First-principles data

compound; space group; method; remark; formation energy per atom [eV per atom]
LaPd₃N₂I₂; Cc; GGA-PBE; -; -0.23
Sr4ZrO6; R-3c; GGA-PBEsol; -; -3.03
LiYAgP₂; Pmmm; PET-MAD-S 1.6 (machine-learned potential); doubtful: it relaxed to a cell whose proportions differ from the given one's by over 8%; -0.79
AlBN₂; R3; MACE-MPA-0+D3(BJ) (machine-learned potential); -; -0.99
In5P2AsBi2; Cm; r²SCAN; -; -0.21
YAlS₃; R3̄c; GGA-PBEsol; -; -1.49
K2NiF4-type Cs₂AgF₄; I4/mmm; optB88-vdW; doubtful: it includes the strain energy of another functional's geometry; -2.44
tetragonal LLTO (LiLaTi₂O₆); -; MACE-MPA-0 (machine-learned potential); -; -3.16